compound & system & theory & remark & result \\
\hline
antipolar Pbca ZrO2 (011) slab in vacuum (7 cation layers) & indices defined for lattice constants 10.1, 5.3, 5.1 Å, nothing adsorbed & LDA on r²SCAN+rVV10 geometries & not checked against measurements & specific surface energy (mean of both faces) 1.88 J m-2; energy with respect to the bulk monoclinic (P21/c) phase 645.0 meV per cation; bulk energy of the parent phase with respect to monoclinic P21/c bulk 26.4 meV per cation; magnitude of the vacuum potential step across the slab 0.00 eV \\
cubic BN & H interstitial (H_{i}), charge +1, Cs symmetry, local vibrational mode: the highest of 2, mainly a stretch of N-H & PBEsol at r²SCAN's lattice & rough, as the stretch pulls hard on its neighbours & wave number within the harmonic approximation 3129 cm-1 \\
MoO2Br(ads) on Mo(321) & - & optB88-vdW//rev-vdW-DF2 & the same calculation in rev-vdW-DF2 missed its lab check; some starts fell apart, so it may be short-lived & binding energy to the surface (negative if bound) -6.76 eV; formation energy taking Mo(s), HBr(g), H2O(g) and H2(g) as the reference states -5.36 eV \\
the gas-phase dissociation CoF(CO)2⁻ → Co(CO)2⁻ + F & - & ωB97M-V//ωB97X-D3(BJ) & not checked against measurements; unsure, as CCSD(T) disagrees; spin-contaminated; a ground state's spin is unsure & dissociation energy at 0 K 5.41 eV \\
H at the fcc Ir Σ5 (310)[001] symmetric tilt GB & area per solute atom of 0.94 nm² & PBEsol & only its sign in r2SCAN was checked against measurements & Rice-Wang embrittlement energy per solute atom, signed negative for embrittlers and positive for cohesion enhancers, solute at its lowest-energy site on either fracture surface -0.95 eV \\
O vacancy filled by one H in amorphous In-Ga-Zn oxide, In:Ga:Zn atomic ratio 10:1:1 & mean over 5 sites with 3 In around the site, Fermi level at the conduction band minimum, against ½O2 and ½H2 & HSE06 & a learned potential made the glass; not checked against measurements; some of its traps are shallow in r2SCAN, and may ionise in a larger cell & charged-state formation energy (q = -1) 4.76 eV \\
AlN(0001) surface with spectator H adatoms away from the reaction site & reaction Mg(C5H5)2(g) + NH2* → NH(MgC5H5)* + C5H6(g) (exchange with a surface group; the two bonds swap partners) at a surface Al atom, H-covered to 0.75 monolayer, next to an H-covered Al, 1.00 nm² periodic surface cell & ωB97M-V//r²SCAN+rVV10 & not checked against measurements; the surface rearranged as it relaxed & activation energy referenced to an intermediate 1.94 eV; transition state energy with respect to the isolated reactants 0.26 eV; Ea,rev (from an intermediate) 1.58 eV \\
amorphous InGaZnO4 of low density (4.75 g/cm³) & H atom (neighbours Ga at 1.72 Å (which has 4 O), Zn at 1.73 Å (3 O); nearest O at 2.73 and 2.75 Å) at interstitial H (charge -1; as H on metal; nearest metals Ga at 1.7 Å, Zn at 1.7 Å, Zn at 3.4 Å, In at 3.6 Å and Zn at 3.6 Å) & LAK on r²SCAN geometries & such values missed their lab check, which had only other elements; a learned potential made the glass; usually not the lowest form at this charge & ²H quadrupole coupling constant C_Q 0.063 MHz; quadrupole asymmetry parameter η 0.39 \\